Simulation summary

Q: What does MS0 give for the (100) facet of AlIn4P4Sb (space group I-4m2) (6.3 Å film) (remark: doubtful: it includes the strain energy of another functional's geometry)?
A: The E_surf is 0.70 J m⁻².

Q: What does LDA give for the (010) facet of In3AsS3 (space group Cm) (8.1 Å film) (remark: doubtful: it includes the strain energy of another functional's geometry)?
A: The E_surf is 0.44 J m⁻².

Task: estimate the PBEsol result for the (101) surface of Hf5Co4Pd (space group P4/mmm) (9.2 Å film).
Answer: E_surf 2.43 J m⁻²

Q: What does r2SCAN give for the (100) surface of Sr5SSe4 (space group I4/mmm) (8.7 Å film)?
A: The E_surf is 0.81 J m⁻².

Q: What does HSE06 give for the (100) facet of trirutile nickel(II) antimonate (9.3 Å film)?
A: The E_surf is 1.34 J m⁻².

Q: What does HSE06 give for the (100) facet of Mo4WNb2 (space group Fmm2) (6.3 Å film) (remark: doubtful: it includes the strain energy of another functional's geometry)?
A: The E_surf is 3.58 J m⁻².

Task: estimate the r2SCAN result for the (10-10) surface of Mg5Zn (space group R32) (4.6 Å film).
Answer: E_surf 0.84 J m⁻²

Q: What does r2SCAN give for the (100) facet of InPd4Pt2 (space group C2/m) (8.6 Å film)?
A: The E_surf is 1.92 J m⁻².

Task: estimate the r2SCAN result for the (110) surface of ZrAg4 (space group I4/m) (9.2 Å film).
Answer: E_surf 1.30 J m⁻²

Task: estimate the HSE06 result for the (11-20) facet of Mo2VC2 (space group R-3m) (8.9 Å film) (remark: doubtful: it includes the strain energy of another functional's geometry).
Answer: E_surf 3.10 J m⁻²

Q: What does GAM give for the (100) facet of Ga4YMg2 (space group C2/c) (8.1 Å film) (remark: doubtful: it includes the strain energy of another functional's geometry)?
A: The E_surf is 0.96 J m⁻².

Q: What does BLYP give for the (010) facet of GaIrYLa (space group Amm2) (6.2 Å film) (remark: doubtful: it includes the strain energy of another functional's geometry)?
A: The E_surf is 0.85 J m⁻².